Calculated properties

Formula & Symmetry & Method & Result \\
\hline
tetragonal Au3 Pd12 Ta1 & P4/mmm & DFT-r2SCAN & calculated band gap 0.00 eV \\
hexagonal Bi6 Ti6 Zr1 & P6/mmm & DFT-r2SCAN & electronic density of states N(E$_{F}$) with SO coupling 0.41 per eV per atom \\
monoclinic C$_{15}$H$_{10}$KNO$_{5}$ & P2$_{1}$ & r2SCAN+rVV10 & absolute value of the nuclear quadrupole coupling constant of nitrogen 3.30 MHz; highest-frequency N NQR line 2.51 MHz \\
trigonal Fr3 K1 O8 Te2 & P$\bar{3}$m1 & DFT-r2SCAN & hole effective mass in the ab plane 11 m_0; effective mass of holes in the c direction 4.0 m_0 \\